Relaxed structures from a DFT study of an O vacancy near the interface of amorphous La2O3 on amorphous SiO2

They can include metastable forms and reference structures, such as a clean host or a free molecule. Learned potentials proposed many of the starting structures, and made any amorphous part.

A periodic cell (La36O123Si35, charge +2), relaxed in r2SCAN:
194
Lattice="11 0 0 0 11 0 0 0 26.0342" pbc="T T T"
Si 1.409 3.548 0.114
O 0.976 7.795 0.088
O 5.539 8.111 0.169
La 1.228 0.277 0.282
O 7.303 10.904 0.489
O 9.851 0.535 0.764
O 2.802 3.533 0.82
La 8.633 3.073 0.895
O 0.093 3.863 0.85
O 2.988 10.017 0.993
La 10.201 6.525 1.08
O 6.219 3.513 1.508
La 2.939 7.505 1.489
O 5.3 10.833 2.259
O 8.866 4.982 2.409
La 7.127 9.135 2.445
O 1.075 6.298 2.48
O 9.377 8.254 2.475
O 1.147 0.567 2.611
La 6.546 5.526 2.922
O 4.203 6.009 2.903
O 8.588 2.108 2.979
La 9.981 0.057 3.342
La 2.674 4.345 3.389
La 3.182 10.82 3.386
La 6.35 1.661 3.503
O 2.894 8.555 3.523
O 6.422 7.655 4.078
O 7.721 10.499 4.132
O 3.607 2.327 4.187
La 10.973 7.44 4.393
La 9.444 3.929 4.514
O 6.826 4.098 4.561
O 0.861 4.168 4.89
O 10.39 1.659 5
La 4.097 7.378 5.084
O 10.276 9.447 5.285
La 1.57 1.884 5.647
O 3.644 5.099 5.593
O 9.389 6.142 5.593
O 6.416 1.578 5.755
O 2.637 10.786 5.771
La 7.755 8.5 6.047
O 1.686 7.476 6.078
La 5.342 3.567 6.327
La 8.634 0.963 6.436
O 5.437 8.224 6.883
La 1.617 5.286 6.968
La 1.191 9.611 7.077
O 8.866 3.101 7.47
O 7.525 10.353 7.605
O 1.677 2.885 7.687
La 5.048 10.427 7.849
O 10.614 0.322 7.91
La 8.77 5.628 7.99
O 6.303 4.871 8.12
O 8.723 7.896 8.105
O 5.088 1.955 8.336
O 10.984 5.284 8.649
O 2.877 9.787 8.589
O 3.025 5.393 8.891
La 10.663 2.701 9.126
La 4.952 6.809 9.121
La 7.112 2.826 9.298
La 9.315 9.844 9.298
La 3.263 2.89 9.45
O 5.342 9.143 9.79
O 8.916 1.352 10.097
O 8.584 4.459 10.168
La 1.242 6.015 10.546
O 0.251 8.693 10.601
O 1.188 3.625 10.718
O 2.597 1.173 10.899
La 2.724 9.758 10.877
O 3.269 7.271 11.127
O 6.187 6.581 11.161
O 8.526 9.834 11.512
O 6.54 2.35 11.591
O 4.191 3.779 11.562
La 6.393 8.873 11.787
La 8.08 5.329 12.177
La 8.57 1.143 12.331
Si 5.412 3.135 12.441
O 4.749 10.491 12.413
La 2.008 2.555 12.6
O 10.647 6.217 12.647
La 10.328 8.745 12.747
La 4.31 6.082 12.811
O 0.072 1.391 13.078
O 1.961 5.072 13.11
O 1.604 9.657 13.138
O 6.046 4.404 13.208
O 8.905 3.349 13.291
O 4.621 2.041 13.403
O 8.209 7.594 13.387
Si 4.738 0.426 13.704
Si 0.601 5.599 13.812
O 5.711 7.691 13.946
O 9.544 10.657 14.1
O 6.153 0.234 14.528
Si 10.663 0.734 14.521
O 3.383 0.169 14.56
Si 7.171 7.72 14.64
Si 2.113 10.145 14.578
O 10.86 4.436 14.68
Si 9.542 3.461 14.764
O 0.988 6.821 14.865
O 0.926 0.028 15.292
O 10.024 2.015 15.346
O 3.548 6.24 15.379
O 2.592 8.824 15.414
O 7.408 9.107 15.46
O 8.39 4.074 15.739
O 7.474 6.538 15.706
Si 2.275 7.281 15.731
Si 6.741 10.506 15.872
O 5.728 4.667 16.134
Si 7.305 5.093 16.377
Si 4.292 5.278 16.532
O 7.815 0.464 16.613
O 3.203 4.113 16.849
O 5.495 10.261 16.879
O 2.119 7.17 17.34
O 0.992 2.769 17.684
O 4.53 6.262 17.793
Si 8.275 1.151 17.997
O 7.638 5.157 17.975
O 9.884 1.29 18.128
Si 2.427 3.395 18.077
O 7.581 2.598 18.215
Si 3.401 7.298 18.342
O 3.942 8.795 18.393
Si 5.191 9.799 18.389
O 3.413 2.246 18.635
Si 10.775 2.498 18.732
O 9.808 3.797 18.907
Si 8.186 3.945 18.895
O 6.505 9.074 19.042
O 2.032 4.469 19.227
O 4.793 0.088 19.284
O 7.796 0.301 19.269
Si 3.736 1.175 19.794
O 3.016 6.814 19.809
Si 7.573 9.883 19.956
O 0.391 2.121 20.201
O 9.01 9.179 20.2
O 2.392 0.422 20.294
O 7.671 4.122 20.426
Si 2.551 5.401 20.417
O 4.377 2.005 21.046
Si 1.059 0.927 21.071
O 3.78 4.634 21.115
O 0.284 8.162 21.088
O 10.973 10.757 21.217
Si 10.2 9.344 21.297
O 6.841 10.167 21.366
O 1.448 5.82 21.528
Si 4.388 3.376 21.884
Si 7.445 3.836 21.986
Si 1.319 7.36 22.029
O 2.806 8.065 22.057
O 5.859 3.784 22.369
O 1.585 1.462 22.532
O 8.037 2.392 22.454
O 9.491 9.243 22.74
Si 6.231 10.187 22.817
O 8.065 5.004 22.905
O 4.671 9.753 22.94
Si 3.838 8.382 23.239
O 3.542 3.147 23.278
O 6.27 0.664 23.504
O 4.937 7.259 23.624
O 0.816 7.404 23.563
Si 7.537 1.676 23.826
Si 2.456 2.019 23.764
O 7.072 9.201 23.788
Si 8.625 8.742 23.977
O 8.708 7.163 24.162
O 8.753 0.793 24.44
Si 8.111 5.678 24.371
O 2.977 8.575 24.607
O 0.761 9.953 24.556
O 1.325 2.842 24.714
Si 1.297 8.473 24.708
O 3.204 1.084 24.833
O 7.039 2.72 24.931
O 6.586 5.825 25.018
Si 5.306 6.869 25.18
O 9.11 9.348 25.401
O 9.008 4.988 25.48
La 5.029 3.719 25.677
O 4.176 5.897 25.799
Si 8.745 10.889 25.821
La 4.912 10.488 25.965

A periodic cell (La36O123Si35, charge +2), relaxed in r2SCAN:
194
Lattice="11 0 0 0 11 0 0 0 26.0342" pbc="T T T"
O 0.935 8.08 0.005
O 5.431 8.193 0.113
La 0.737 10.856 0.296
O 7.039 10.495 0.356
O 0.307 2.466 0.64
O 2.906 10.066 0.847
O 2.779 3.563 0.917
O 9.438 0.362 1.012
La 8.809 2.992 0.965
La 10.168 6.691 0.995
La 3.049 7.552 1.36
O 6.375 3.634 1.633
O 5.12 0.324 2.004
O 9.211 4.876 2.435
O 1.148 6.526 2.444
O 9.003 7.976 2.402
La 6.528 9.196 2.547
O 0.836 10.629 2.622
O 4.32 5.996 2.8
La 6.803 5.652 2.947
O 8.531 2.102 3.086
O 4.104 8.821 3.156
La 3.072 10.906 3.203
La 2.677 4.446 3.327
La 9.734 10.921 3.45
La 6.252 1.84 3.507
O 3.413 2.309 4.051
O 7.409 10.492 4.133
La 10.748 7.322 4.349
O 6.459 7.554 4.295
La 9.461 3.829 4.579
O 6.861 4.188 4.57
O 0.85 4.196 4.87
O 10.427 1.57 5.017
La 4.158 7.432 5.034
O 9.974 9.302 5.345
La 1.595 1.914 5.644
O 3.662 5.13 5.566
O 9.323 6.077 5.647
O 2.542 10.731 5.596
O 6.407 1.71 5.794
O 1.631 7.511 5.822
La 7.713 8.503 6.105
La 5.408 3.714 6.378
La 8.561 0.984 6.462
La 1.631 5.341 6.921
O 5.323 8.228 6.951
La 1.139 9.61 6.961
O 8.858 3.092 7.493
O 1.672 2.94 7.673
O 7.471 10.41 7.67
O 10.598 0.299 7.892
La 5.002 10.448 7.882
La 8.77 5.641 8.04
O 6.323 4.91 8.176
O 8.633 7.897 8.205
O 5.081 1.995 8.36
O 2.782 9.815 8.522
O 0.008 5.337 8.619
O 3.027 5.431 8.847
La 10.671 2.7 9.114
La 4.934 6.851 9.126
La 7.114 2.81 9.335
La 9.324 9.852 9.317
La 3.255 2.932 9.437
O 5.236 9.199 9.828
O 8.937 1.358 10.114
O 8.599 4.447 10.199
La 1.228 6.043 10.538
O 0.24 8.67 10.621
O 1.173 3.646 10.706
La 2.701 9.769 10.846
O 2.57 1.185 10.865
O 3.256 7.271 11.106
O 6.186 6.615 11.179
O 8.518 9.843 11.527
O 6.535 2.317 11.617
O 4.196 3.769 11.554
La 6.38 8.898 11.802
La 8.08 5.339 12.197
La 8.585 1.145 12.352
Si 5.404 3.121 12.447
O 4.713 10.494 12.417
La 1.998 2.562 12.58
O 10.652 6.217 12.672
La 4.315 6.09 12.794
La 10.325 8.739 12.765
O 0.093 1.359 13.087
O 1.981 5.082 13.084
O 1.623 9.614 13.148
O 6.043 4.398 13.197
O 8.906 3.354 13.312
O 4.597 2.038 13.413
O 8.208 7.598 13.406
Si 4.713 0.42 13.714
Si 0.626 5.588 13.813
O 5.71 7.702 13.954
O 9.54 10.648 14.11
O 6.13 0.217 14.529
Si 10.675 0.709 14.531
O 3.374 0.144 14.586
Si 2.119 10.101 14.594
O 10.916 4.39 14.657
Si 7.167 7.725 14.656
Si 9.574 3.453 14.772
O 1.015 6.778 14.898
O 10.038 1.999 15.343
O 0.919 10.974 15.304
O 3.581 6.189 15.363
O 2.601 8.782 15.441
O 7.405 9.111 15.48
O 7.468 6.538 15.72
O 8.462 4.099 15.774
Si 2.313 7.23 15.752
Si 6.724 10.508 15.881
O 5.785 4.601 16.087
Si 7.334 5.087 16.389
Si 4.345 5.204 16.487
O 7.782 0.502 16.598
O 3.272 4.026 16.804
O 5.496 10.253 16.907
O 2.189 7.077 17.363
O 0.995 2.788 17.586
O 4.616 6.174 17.748
Si 8.261 1.17 17.984
Si 2.461 3.315 18.014
O 7.62 5.16 17.998
O 9.872 1.31 18.067
O 7.574 2.612 18.253
Si 3.494 7.184 18.343
O 4.011 8.687 18.389
Si 5.214 9.74 18.406
O 3.363 2.091 18.553
Si 10.777 2.525 18.632
O 9.828 3.832 18.814
Si 8.208 3.958 18.912
O 6.555 9.052 19.045
O 7.805 0.299 19.249
O 2.135 4.375 19.193
O 4.741 10.976 19.331
Si 3.749 1.138 19.796
O 3.188 6.664 19.815
Si 7.624 9.88 19.944
O 0.395 2.156 20.093
O 9.077 9.205 20.172
Si 2.557 5.313 20.415
O 2.417 0.511 20.481
O 7.801 4.113 20.482
O 4.54 2.036 20.896
O 0.416 8.276 21.022
Si 1.007 1.041 21.083
O 10.935 10.856 21.232
O 3.601 4.508 21.329
Si 10.27 9.387 21.267
O 1.362 5.84 21.369
O 6.909 10.162 21.363
Si 4.447 3.281 21.899
Si 1.363 7.354 21.947
Si 7.486 3.851 22.036
O 2.895 7.963 22.003
O 5.886 3.834 22.312
O 1.348 1.762 22.522
O 8.029 2.41 22.582
O 9.581 9.153 22.702
Si 6.302 10.128 22.816
O 4.74 9.681 22.924
O 8.072 5.022 22.983
Si 3.928 8.283 23.182
O 3.727 2.785 23.293
O 6.269 0.604 23.512
O 0.867 7.356 23.487
O 5.058 7.193 23.567
Si 2.193 2.416 23.706
O 7.182 9.132 23.741
Si 7.461 1.678 23.92
Si 8.734 8.7 23.961
O 0.991 9.988 24.196
O 8.842 7.136 24.29
O 1.495 3.673 24.499
Si 8.169 5.664 24.459
Si 1.378 8.497 24.544
O 8.647 0.809 24.619
O 3.058 8.447 24.55
O 6.886 2.671 25.028
O 6.673 5.9 25.144
O 2.384 1.579 25.158
Si 5.351 6.907 25.164
O 9.259 9.397 25.341
O 9.065 4.93 25.55
O 4.195 5.956 25.766
La 4.729 10.626 25.836
Si 8.511 10.756 25.891
Si 1.651 2.958 26
La 5.02 3.81 25.95

A periodic cell (La36O123Si35, charge +1, net moment 1 μB), relaxed in r2SCAN:
194
Lattice="11 0 0 0 11 0 0 0 26.0342" pbc="T T T"
O 0.932 7.945 0.166
O 5.469 8.085 0.216
La 1.259 0.89 0.427
O 7.329 10.814 0.488
O 9.868 0.461 0.829
La 8.58 3.043 0.763
La 9.991 6.73 0.761
Si 1.167 4.282 0.995
O 2.652 3.576 1.129
O 2.993 10.133 1.051
La 2.966 7.466 1.342
O 0.019 3.206 1.425
O 6.018 3.463 1.475
O 1.046 5.601 2.044
O 8.82 5.114 2.125
O 9.416 8.265 2.397
O 5.337 10.767 2.362
La 7.135 9.204 2.477
La 6.533 5.586 2.732
O 1.236 0.64 2.921
O 8.58 2.196 2.919
O 4.229 6.212 2.87
La 10.023 0.09 3.307
O 2.408 8.323 3.416
La 3.194 10.617 3.396
La 6.333 1.753 3.514
La 3.355 4.095 3.466
La 10.19 3.891 3.848
O 6.456 7.677 4.079
O 5.934 4.129 4.214
La 0.154 7.562 4.234
O 3.834 1.978 4.325
O 7.791 10.498 4.259
O 1.4 3.826 4.698
O 10.452 1.746 4.962
La 4.029 7.417 5.046
O 10.556 9.488 5.159
O 10.141 5.698 5.463
La 1.688 1.663 5.591
O 3.705 5.244 5.681
O 6.716 1.947 5.765
O 2.873 10.499 5.892
O 1.717 7.426 6.074
La 7.617 8.652 6.064
La 8.72 1.088 6.401
La 5.339 3.639 6.423
La 1.544 5.177 6.784
O 5.4 8.259 6.867
La 1.206 9.478 7.12
O 1.748 2.796 7.617
O 7.495 10.428 7.572
O 8.969 3.046 7.704
La 8.921 5.564 7.831
O 10.644 0.266 7.933
O 8.89 7.906 7.878
La 4.931 10.426 7.853
O 6.411 4.944 8.05
O 5.108 1.96 8.349
O 0.035 5.236 8.61
O 2.86 9.667 8.669
O 3.029 5.363 8.857
La 10.779 2.558 9.13
La 4.931 6.815 9.094
La 7.187 2.86 9.305
La 9.265 9.847 9.263
La 3.284 2.921 9.428
O 5.404 9.114 9.748
O 8.532 4.609 10.134
O 8.966 1.353 10.156
La 1.248 5.987 10.479
O 0.218 8.764 10.6
O 1.214 3.651 10.725
O 2.521 1.181 10.845
La 2.626 9.756 10.922
O 3.232 7.285 11.138
O 6.124 6.588 11.174
O 8.489 9.825 11.504
O 6.551 2.392 11.598
O 4.18 3.787 11.565
La 6.351 8.875 11.78
La 8.055 5.354 12.157
La 8.55 1.142 12.353
Si 5.408 3.158 12.445
O 4.71 10.506 12.407
La 2.011 2.565 12.589
O 10.653 6.242 12.636
La 10.287 8.752 12.742
La 4.274 6.094 12.821
O 0.06 1.435 13.098
O 6.018 4.426 13.229
O 1.941 5.052 13.165
O 1.543 9.689 13.178
O 8.876 3.368 13.281
O 4.616 2.051 13.393
O 8.175 7.595 13.395
Si 4.719 0.438 13.7
Si 0.576 5.62 13.823
O 5.672 7.708 13.951
O 9.547 10.676 14.111
O 6.138 0.243 14.52
Si 10.644 0.775 14.536
O 3.359 0.196 14.553
Si 7.132 7.726 14.643
Si 2.076 10.189 14.606
O 10.783 4.497 14.702
Si 9.487 3.494 14.763
O 0.965 6.853 14.872
O 0.91 0.096 15.323
O 9.971 2.047 15.349
O 3.52 6.308 15.412
O 2.546 8.874 15.448
O 7.385 9.115 15.454
O 8.308 4.083 15.725
O 7.42 6.552 15.722
Si 2.234 7.328 15.757
Si 6.7 10.502 15.873
O 5.653 4.706 16.18
Si 7.244 5.106 16.39
Si 4.232 5.351 16.585
O 7.766 0.431 16.662
O 5.414 10.246 16.825
O 3.101 4.236 16.917
O 2.068 7.227 17.367
O 0.927 2.845 17.735
O 4.48 6.341 17.841
Si 8.241 1.152 18.027
O 7.595 5.158 17.983
O 9.85 1.31 18.146
Si 2.346 3.494 18.149
O 7.531 2.597 18.191
Si 3.334 7.36 18.393
Si 5.141 9.85 18.364
O 3.884 8.858 18.451
O 3.375 2.355 18.64
Si 10.727 2.516 18.787
Si 8.111 3.934 18.91
O 9.731 3.793 18.978
O 6.484 9.128 18.963
O 4.793 0.184 19.21
O 7.782 0.336 19.333
O 1.922 4.539 19.323
Si 3.703 1.232 19.755
O 2.92 6.878 19.852
Si 7.543 9.878 19.936
O 2.359 0.422 20.15
O 0.37 2.127 20.236
O 8.986 9.17 20.15
O 7.536 4.081 20.416
Si 2.482 5.472 20.509
Si 1.087 0.906 21.049
O 4.304 2.038 21.034
O 3.748 4.688 21.111
O 0.256 8.156 21.09
O 10.972 10.746 21.144
Si 10.182 9.354 21.243
O 6.779 10.047 21.344
O 1.447 5.91 21.688
Si 4.278 3.398 21.905
Si 7.337 3.837 21.988
Si 1.282 7.471 22.136
O 2.781 8.141 22.13
O 5.766 3.763 22.393
O 1.724 1.321 22.472
O 7.997 2.442 22.508
O 9.46 9.29 22.687
O 7.948 5.084 22.813
Si 6.244 10.117 22.826
O 4.681 9.742 23.016
O 3.386 3.207 23.25
Si 3.808 8.406 23.326
O 6.336 0.59 23.473
O 0.746 7.747 23.638
O 4.867 7.24 23.682
Si 2.361 2.007 23.819
O 7.085 9.094 23.764
Si 7.492 1.684 23.86
Si 8.656 8.719 23.932
O 8.823 7.139 24.167
Si 8.116 5.669 24.299
O 8.742 0.882 24.538
O 2.967 8.669 24.7
O 3.419 1.224 24.847
O 1.212 2.527 24.776
Si 1.276 8.762 24.846
O 0.847 10.271 24.803
O 6.865 2.684 24.937
O 6.671 5.917 25.051
Si 5.322 6.836 25.211
O 9.05 4.896 25.32
O 9.162 9.338 25.342
La 4.7 3.55 25.683
O 4.22 5.836 25.828
Si 8.784 10.864 25.84
La 4.84 10.526 25.968

A periodic cell (La36O123Si35), relaxed in r2SCAN:
194
Lattice="11 0 0 0 11 0 0 0 26.0342" pbc="T T T"
La 4.904 10.573 0.005
O 1.019 8.009 0.207
O 5.468 8.158 0.204
La 1.372 0.933 0.539
La 9.129 3.096 0.601
La 10.04 6.756 0.634
O 7.412 10.755 0.566
O 9.978 0.474 0.815
O 2.547 3.807 0.96
Si 1.002 4.495 1.052
O 3.056 10.228 1.099
La 3.025 7.424 1.383
O 0.21 3.199 1.802
O 5.408 3.482 1.833
O 8.904 5.138 1.979
O 1.154 5.712 2.303
O 9.528 8.318 2.414
O 5.423 10.724 2.389
La 7.225 9.113 2.481
O 8.565 2.237 2.689
La 6.604 5.448 2.779
O 4.293 6.125 2.886
O 1.335 0.624 3.044
La 3.174 4.054 3.321
La 10.098 10.994 3.294
La 6.407 1.744 3.392
O 2.58 8.335 3.438
La 3.308 10.606 3.481
La 10.03 3.873 3.927
La 0.238 7.476 4.136
O 6.511 7.599 4.071
O 7.923 10.383 4.273
O 3.859 2.093 4.35
O 6.77 4.143 4.479
O 1.283 3.785 4.765
O 10.338 1.695 4.932
La 4.102 7.296 5.021
O 10.793 9.485 5.073
La 1.622 1.647 5.548
O 10.129 5.757 5.49
O 3.765 5.092 5.585
O 6.548 1.617 5.689
O 2.975 10.541 5.948
O 1.807 7.368 6.04
La 7.625 8.561 6.063
La 5.412 3.524 6.287
La 8.635 1.009 6.377
La 1.559 5.143 6.747
O 5.43 8.188 6.868
La 1.254 9.437 7.043
O 1.714 2.755 7.613
O 8.875 3.013 7.637
O 7.498 10.335 7.582
La 8.905 5.525 7.754
La 4.932 10.412 7.789
O 10.628 0.213 7.892
O 8.918 7.857 7.881
O 6.349 4.89 8.076
O 5.12 1.927 8.327
O 0.007 5.163 8.556
O 2.877 9.596 8.648
O 2.996 5.358 8.842
La 10.745 2.556 9.066
La 4.927 6.779 9.061
La 9.288 9.809 9.233
La 7.144 2.877 9.294
La 3.283 2.908 9.365
O 5.38 9.086 9.751
O 8.966 1.338 10.126
O 8.548 4.588 10.126
La 1.215 5.964 10.43
O 0.222 8.704 10.599
O 1.199 3.622 10.684
O 2.541 1.152 10.799
La 2.649 9.717 10.881
O 3.202 7.246 11.142
O 6.116 6.564 11.17
O 4.177 3.759 11.536
O 8.495 9.801 11.491
O 6.549 2.371 11.596
La 6.349 8.854 11.753
La 8.047 5.337 12.134
La 8.559 1.133 12.307
Si 5.399 3.137 12.43
O 4.705 10.475 12.414
La 2.01 2.531 12.528
O 10.648 6.217 12.616
La 10.287 8.732 12.724
La 4.259 6.069 12.803
O 0.041 1.452 13.088
O 5.998 4.405 13.22
O 1.921 5.004 13.183
O 1.532 9.705 13.153
O 8.832 3.358 13.3
O 4.606 2.028 13.378
O 8.179 7.568 13.412
Si 4.705 0.418 13.697
Si 0.556 5.598 13.814
O 5.668 7.68 13.949
O 9.538 10.676 14.092
O 6.104 0.223 14.543
Si 10.625 0.783 14.52
O 3.345 0.191 14.554
Si 7.124 7.705 14.645
Si 2.054 10.195 14.586
O 10.731 4.516 14.716
Si 9.452 3.493 14.774
O 0.945 6.846 14.855
O 0.893 0.104 15.308
O 9.963 2.051 15.351
O 3.496 6.322 15.405
O 2.511 8.879 15.434
O 7.369 9.099 15.459
Si 2.205 7.333 15.744
O 8.279 4.07 15.76
O 7.403 6.545 15.75
Si 6.713 10.498 15.877
O 5.614 4.716 16.188
Si 7.209 5.098 16.411
O 7.815 0.453 16.584
Si 4.207 5.39 16.592
O 5.489 10.267 16.914
O 3.065 4.299 16.962
O 2.043 7.246 17.36
O 0.862 2.96 17.771
O 4.47 6.408 17.825
Si 8.247 1.159 17.968
O 7.513 5.135 18.02
O 9.844 1.362 18.145
O 7.489 2.574 18.17
Si 2.3 3.566 18.189
Si 3.31 7.409 18.383
O 3.827 8.921 18.429
Si 5.108 9.89 18.431
O 3.311 2.402 18.66
Si 10.677 2.58 18.822
Si 8.007 3.903 18.95
O 9.63 3.808 19.059
O 4.745 0.244 19.241
O 7.78 0.283 19.223
O 6.365 9.129 19.157
O 1.899 4.6 19.378
Si 3.643 1.284 19.779
O 2.921 6.932 19.852
Si 7.508 9.922 19.992
O 2.305 0.458 20.15
O 8.919 9.152 20.203
O 0.344 2.196 20.258
O 7.37 3.97 20.441
Si 2.476 5.546 20.547
Si 1.036 0.944 21.049
O 10.903 10.8 21.047
O 4.209 2.093 21.07
O 0.234 8.213 21.13
O 3.736 4.755 21.156
Si 10.149 9.402 21.247
O 6.859 10.332 21.41
O 1.449 5.997 21.724
Si 4.162 3.435 21.973
Si 7.206 3.855 22.041
O 2.774 8.233 22.13
Si 1.28 7.557 22.178
O 1.649 1.303 22.491
O 5.651 3.737 22.514
O 7.92 2.542 22.68
O 7.787 5.197 22.722
O 9.474 9.434 22.706
O 4.69 9.839 22.935
Si 6.246 10.263 22.865
O 3.189 3.265 23.258
Si 3.828 8.511 23.304
O 6.272 0.687 23.63
O 4.9 7.352 23.645
O 0.768 7.841 23.684
O 7.09 9.213 23.768
Si 2.223 2.021 23.86
Si 8.658 8.808 23.913
Si 7.434 1.775 24.041
O 8.805 7.219 24.025
Si 8.074 5.766 24.203
O 8.721 0.944 24.62
O 3.019 8.774 24.692
O 1.016 2.446 24.793
O 3.343 1.321 24.889
Si 1.336 8.847 24.896
O 0.898 10.349 24.871
O 6.694 6.04 25.043
O 9.046 4.952 25.135
O 6.858 2.72 25.189
Si 5.329 6.927 25.18
O 9.207 9.364 25.329
La 4.574 3.611 25.763
O 4.219 5.92 25.758
Si 8.841 10.878 25.885

A periodic cell (La36O123Si35), relaxed in r2SCAN:
194
Lattice="11 0 0 0 11 0 0 0 26.0342" pbc="T T T"
La 4.811 3.471 0.072
O 1.031 7.933 0.096
O 5.443 8.12 0.116
La 1.045 0.086 0.305
Si 1.243 3.154 0.389
O 7.136 10.672 0.624
O 9.68 0.392 0.885
La 8.928 3.175 0.895
O 0.234 4.336 0.912
La 10.365 6.54 1.05
O 3.011 10.003 0.994
O 2.703 3.479 1.157
La 3.163 7.62 1.384
O 4.831 1.134 1.556
O 6.467 3.664 1.603
La 6.858 9.001 2.521
O 9.064 5.074 2.595
O 9.216 8.224 2.552
O 1.258 6.692 2.677
O 1.065 0.105 2.762
La 6.691 5.579 2.917
O 4.284 6.098 2.919
O 8.679 2.173 2.962
O 4.412 9.025 3.146
La 3.294 0.098 3.185
La 6.41 1.825 3.306
La 2.561 4.568 3.31
La 9.853 10.971 3.335
O 7.484 10.612 3.899
O 3.519 2.515 4.32
La 10.663 7.382 4.373
O 6.551 7.508 4.351
O 6.816 4.076 4.524
La 9.409 3.864 4.601
O 0.786 4.224 4.9
O 10.371 1.585 5.033
La 4.165 7.526 4.986
O 9.929 9.391 5.447
La 1.575 1.92 5.564
O 3.647 5.279 5.643
O 2.687 10.762 5.626
O 6.4 1.611 5.682
O 9.264 6.12 5.765
O 1.587 7.577 5.88
La 5.242 3.55 6.197
La 7.717 8.386 6.205
La 8.519 0.889 6.36
La 1.607 5.385 6.896
La 1.157 9.677 6.901
O 5.331 8.182 6.963
O 8.83 3.019 7.478
O 1.681 2.923 7.618
O 7.453 10.373 7.681
La 4.947 10.419 7.821
O 10.604 0.312 7.932
La 8.722 5.564 8.073
O 6.231 4.78 8.152
O 5.024 1.889 8.297
O 8.485 7.812 8.352
O 2.756 9.784 8.52
O 10.973 5.313 8.621
O 2.978 5.412 8.88
La 10.657 2.607 9.03
La 4.926 6.766 9.052
La 7.062 2.738 9.229
La 9.315 9.835 9.299
La 3.242 2.919 9.379
O 5.175 9.154 9.811
O 8.93 1.306 10.1
O 8.543 4.37 10.196
La 1.202 5.988 10.515
O 0.21 8.644 10.617
O 1.163 3.587 10.669
O 2.597 1.148 10.832
La 2.721 9.72 10.815
O 6.157 6.554 11.146
O 3.225 7.244 11.125
O 4.175 3.744 11.524
O 8.504 9.819 11.51
O 6.511 2.29 11.561
La 6.369 8.842 11.726
La 8.05 5.289 12.16
La 8.564 1.13 12.306
Si 5.389 3.09 12.403
O 4.752 10.453 12.428
La 1.996 2.516 12.525
O 10.648 6.19 12.671
La 10.312 8.716 12.736
La 4.294 6.056 12.763
O 0.072 1.357 13.075
O 1.968 5.032 13.088
O 1.609 9.617 13.122
O 6.028 4.354 13.176
O 8.9 3.326 13.301
O 4.59 2.008 13.377
O 8.199 7.565 13.38
Si 4.723 0.399 13.707
Si 0.62 5.56 13.809
O 5.698 7.671 13.917
O 9.527 10.635 14.093
Si 10.655 0.7 14.513
O 3.37 0.131 14.565
O 6.123 0.244 14.56
Si 7.152 7.707 14.619
Si 2.107 10.098 14.566
O 10.895 4.381 14.669
Si 9.56 3.437 14.761
O 1.021 6.754 14.891
O 10.026 1.985 15.346
O 0.909 10.97 15.282
O 3.585 6.195 15.367
O 2.591 8.78 15.411
O 7.382 9.099 15.438
O 8.439 4.097 15.743
O 7.453 6.54 15.71
Si 2.312 7.23 15.741
Si 6.738 10.5 15.881
O 5.777 4.611 16.115
Si 7.334 5.09 16.386
Si 4.337 5.22 16.505
O 7.838 0.452 16.597
O 3.256 4.049 16.82
O 5.523 10.255 16.924
O 2.188 7.114 17.354
O 1.053 2.694 17.644
O 4.599 6.199 17.762
Si 8.294 1.163 17.973
O 7.665 5.166 17.987
O 9.905 1.27 18.131
Si 2.469 3.353 18.06
O 7.63 2.626 18.159
Si 3.479 7.217 18.355
O 4.015 8.716 18.401
Si 5.217 9.774 18.43
O 3.453 2.231 18.664
Si 10.82 2.488 18.689
O 9.881 3.816 18.767
Si 8.262 3.945 18.877
O 6.55 9.089 19.091
O 7.749 0.358 19.244
O 2.038 4.47 19.151
O 4.744 0.031 19.32
O 3.143 6.707 19.821
Si 3.773 1.187 19.858
Si 7.599 9.955 19.983
O 0.403 2.188 20.179
O 9.066 9.323 20.213
O 2.413 0.528 20.434
O 7.877 4.038 20.446
Si 2.499 5.351 20.412
O 4.527 2.009 21.03
O 0.277 8.279 21.145
Si 1.072 1.084 21.172
O 3.562 4.491 21.234
O 10.996 10.895 21.306
O 1.311 5.865 21.379
Si 10.223 9.484 21.36
O 6.867 10.261 21.381
Si 4.441 3.349 21.934
Si 7.496 3.806 22
Si 1.273 7.358 22.017
O 2.785 7.994 22.027
O 5.899 3.952 22.172
O 7.925 2.328 22.546
O 1.526 1.76 22.58
O 9.447 9.385 22.757
O 4.664 9.666 22.83
Si 6.206 10.154 22.811
O 8.164 4.916 22.949
Si 3.827 8.315 23.205
O 3.794 2.994 23.373
O 6.167 0.602 23.559
O 4.87 7.164 23.614
O 0.825 7.326 23.567
O 7.043 9.137 23.741
Si 7.395 1.658 23.939
Si 2.403 2.242 23.885
O 8.794 7.163 23.975
Si 8.612 8.742 23.951
Si 8.15 5.723 24.353
O 0.717 9.917 24.37
O 8.571 0.745 24.601
Si 1.293 8.478 24.643
O 2.968 8.591 24.557
O 1.621 3.366 24.754
O 2.945 1.085 24.873
O 6.878 2.691 25.025
O 6.661 5.933 24.973
Si 5.307 6.815 25.175
O 9.032 9.288 25.418
O 9.018 5.111 25.534
La 4.769 10.683 25.825
O 4.246 5.832 25.889
Si 8.565 10.778 25.943
